Simulation summary

DFT (PBEsol) predicts that Sc2Al4As5Se (C2) has a mean distance from Sc to its 6 nearest neighbours of 2.716 Å and a mean distance from Al to its 6 nearest neighbours of 2.648 Å.